polar orthorhombic ZrO₂ (space group 29) with a cation-site Ti fraction of 18.8%, σ = 0, one Zr₂₆Ti₆O₆₄ SQS supercell, coherent polarization reversal with polar/spacer layer exchange
functional: r2SCAN+rVV10
remark: another path to the same state is lower
volume per cation site (at the transition state): 35.10 Å³
computed band gap (at the transition state): 3.67 eV

In,Ta co-doped antipolar orthorhombic Pbca ZrO₂ with 12.5% In and 12.5% Ta on the cation sites, stress-free, Zr₂₄In₄Ta₄O₆₄ SQS supercell, one configuration
functional: r2SCAN+rVV10
volume per cation site: 33.37 Å³

polar orthorhombic HfO₂ (space group 29) with a cation-site Ti fraction of 6.25%, (001) film, in-plane biaxial strain -1%, a single quasi-random Hf₃₀Ti₂O₆₄ configuration, best (lowest) unconstrained path found for reversing P in 32 f.u.
functional: r2SCAN+rVV10
volume per cation site (at the transition state): 32.47 Å³
computed band gap (at the transition state): 3.43 eV

polar Pca2₁ HfO₂ containing Cd on 6.25% of cation sites together with compensating O-site vacancies on 3.12% of O sites, σ = 0, one Hf₃₀Cd₂O₆₂ SQS supercell, coherent polarization reversal with polar/spacer layer exchange
functional: r2SCAN+rVV10
volume per cation site (at the transition state): 33.43 Å³
computed band gap (at the transition state): 3.84 eV

polar orthorhombic ZrO₂ (space group 29) with a cation-site Si fraction of 6.25%, in-plane lattice fixed to the polar phase's (111) plane at +1% biaxial strain, most stable orientation of this phase, one Zr₃₀Si₂O₆₄ special quasirandom structure
functional: r2SCAN+rVV10
remark: the best-oriented polar phase is strongly distorted
volume per cation site: 34.07 Å³
mean in-plane stress (positive if tensile): 1.3 GPa

polar Pca2₁ ZrO₂ containing Yb on 6.25% of cation sites together with compensating O-site vacancies on 1.56% of O sites, zero stress, single Zr₃₀Yb₂O₆₃ SQS, lowest-energy unconstrained switching path found, 32 f.u. reversed
functional: r2SCAN+rVV10
remark: 4f levels left out
volume per cation site (at the transition state): 34.12 Å³
computed band gap (at the transition state): 4.20 eV

Ba-doped m-HfO₂ (P21/c), 3.12 cat% Ba, with 1.56% compensating O vacancies, in-plane lattice fixed to the polar phase's (111) plane at +2% biaxial strain, most stable orientation of this phase, one Hf₃₁BaO₆₃ special quasirandom structure
functional: r2SCAN+rVV10
volume per cation site: 33.46 Å³
mean in-plane stress (positive if tensile): -2.5 GPa

wz-ZnS with a cation-site Cd concentration of 25%, stress-free, Zn₃₆Cd₁₂S₄₈ SQS supercell, one configuration
functional: r2SCAN+rVV10
volume per cation site: 41.31 Å³
c/a ratio: 1.637
mean internal parameter u: 0.3748

polar orthorhombic Hf₀.₅Zr₀.₅O₂ (space group 29) with a cation-site Ti fraction of 18.8%, unstressed, one Hf₁₃Zr₁₃Ti₆O₆₄ SQS, uniform polarization inversion, polar → tetragonal → reversed polar
functional: r2SCAN+rVV10
remark: the tetragonal structure is distorted
volume per cation site (at the transition state): 33.04 Å³
computed band gap (at the transition state): 3.28 eV

Zr-substituted polar orthorhombic HfO₂ (50% of cation sites) with plane-by-plane dopant filling of adjacent cation planes normal to the Pca2_1 c axis, polarization flipped uniformly in a stress-free Hf₁₆Zr₁₆O₆₄ cell, polar layers and nonpolar spacers trading roles
functional: r2SCAN+rVV10
remark: another path to the same state is lower
volume per cation site (at the transition state): 35.83 Å³
computed band gap (at the transition state): 5.11 eV

rock-salt AlN co-doped with 6.25 at.% Zn and 2.08 at.% W (cation basis), stress-free, Al₄₄Zn₃WN₄₈ SQS supercell, one configuration
functional: r2SCAN+rVV10
volume per cation site: 16.77 Å³

wurtzite-phase Al₀.₈₃Sc₀.₁₇N in which 4.17% vacancies on the cation sublattice are compensated by 4.17% vacancies on the nitrogen sublattice, zero stress, single Al₃₈Sc₈N₄₆ SQS, lowest-energy unconstrained switching path found, 48 f.u. reversed
functional: r2SCAN+rVV10
volume per cation site (at the transition state): 22.28 Å³
c/a ratio (at the transition state): 1.558
computed band gap (at the transition state): 2.13 eV

polar Pca2₁ ZrO₂ containing Cr on 12.5% of cation sites together with compensating O-site vacancies on 3.12% of O sites, stress-free, Zr₂₈Cr₄O₆₂ SQS supercell, one configuration
functional: r2SCAN+rVV10
volume per cation site: 33.44 Å³
mean polar displacement of the anions from their fluorite sites: 0.198 Å
net spin moment of the cell (from a start with parallel spins): 12 μB

polar Pca2₁ ZrO₂ containing Sc on 6.25% of cation sites together with compensating O-site vacancies on 1.56% of O sites, stress-free, Zr₃₀Sc₂O₆₃ SQS supercell, one configuration
functional: r2SCAN+rVV10
volume per cation site: 33.89 Å³
mean polar displacement of the anions from their fluorite sites: 0.271 Å

wurtzite AlN with Gd on 8.33% of the cation sites, (0001) film at +2% biaxial strain, one quasi-random Al44Gd4N48 cell, uniform polarization reversal through the layered hexagonal structure
functional: r2SCAN+rVV10
remark: 4f levels left out
volume per cation site (at the transition state): 20.09 Å³
c/a ratio (at the transition state): 1.374
computed band gap (at the transition state): 2.88 eV

tetragonal P42/nmc HfO₂ with Ni substituting 9.38% of the cation sites and charge-compensating vacancies on 4.69% of the O sites, stress-free, Hf₂₉Ni₃O₆₁ SQS supercell, one configuration
functional: r2SCAN+rVV10
remark: the tetragonal cell is distorted, and is tetragonal only on average
volume per cation site: 32.43 Å³
net spin moment of the cell (from a start with parallel spins): 6 μB

tetragonal P42/nmc HfO₂ with Nd substituting 6.25% of the cation sites and charge-compensating vacancies on 1.56% of the O sites, in-plane lattice fixed to the polar phase's (111) plane at 0% biaxial strain, most stable orientation of this phase, one Hf₃₀Nd₂O₆₃ special quasirandom structure
functional: r2SCAN+rVV10
remark: the tetragonal cell is distorted, and is tetragonal only on average
volume per cation site: 33.59 Å³
mean in-plane stress (positive if tensile): -0.1 GPa

polar Pca2₁ ZrO₂ containing La on 6.25% of cation sites together with compensating O-site vacancies on 1.56% of O sites, (001) film, +2% biaxial strain, one Zr₃₀La₂O₆₃ SQS
functional: r2SCAN+rVV10
volume per cation site: 35.55 Å³
mean polar displacement of the anions from their fluorite sites: 0.248 Å
mean in-plane stress (positive if tensile): 7.2 GPa

wz-GaN with a cation-site Lu concentration of 33.3%, (0001) film, -2% biaxial strain, one Ga₃₂Lu₁₆N₄₈ SQS
functional: r2SCAN+rVV10
volume per cation site: 25.19 Å³
c/a ratio: 1.633
mean internal parameter u: 0.3785
mean in-plane stress (positive if tensile): -5.6 GPa

Gd,Nb co-doped antipolar orthorhombic Pbca HfO₂ with 12.5% Gd and 12.5% Nb on the cation sites, stress-free, Hf₂₄Gd₄Nb₄O₆₄ SQS supercell, one configuration
functional: r2SCAN+rVV10
volume per cation site: 33.48 Å³

polar orthorhombic ZrO₂ (space group 29) with a cation-site Ge fraction of 6.25%, in-plane lattice fixed to the polar phase's (111) plane at +2% biaxial strain, most stable orientation of this phase, one Zr₃₀Ge₂O₆₄ special quasirandom structure
functional: r2SCAN+rVV10
remark: the best-oriented polar phase is strongly distorted
volume per cation site: 34.47 Å³
mean in-plane stress (positive if tensile): 4.3 GPa

layered hexagonal (held flat) GaN with Mg on 25% of the cation sites and Ti on 25% of the cation sites, stress-free, one quasi-random Ga24Mg12Ti12N48 cell
functional: r2SCAN+rVV10
volume per cation site: 22.41 Å³
c/a ratio: 1.292

Pca21-phase ZrO₂ with tin on 3.12% of its cation sites and charge-uncompensated vacancies on 1.56% of its O sites, unstressed, one Zr₃₁SnO₆₃ SQS, uniform polarization inversion, polar → tetragonal → reversed polar
functional: r2SCAN+rVV10
volume per cation site (at the transition state): 34.09 Å³
computed band gap (at the transition state): 3.07 eV

aluminum- and cerium-doped Pca2_1 ZrO₂ with the two dopants on 6.25% and 3.12% of the cation sites respectively and 1.56% of the O sites vacant for charge compensation, stress-free, single Zr₂₉Al₂CeO₆₃ special quasirandom structure, collective polarization reversal through the Pbcm intermediate with oxygen crossing the cation planes
functional: r2SCAN+rVV10
volume per cation site (at the transition state): 32.74 Å³
computed band gap (at the transition state): 2.00 eV